Computed values

| compound | space group | method | atomic volume [Å³ per atom] |
|---|---|---|---|
| trigonal Mg3Rh2Sb4 | P-3m1 | r2SCAN+rVV10 | 22.0 |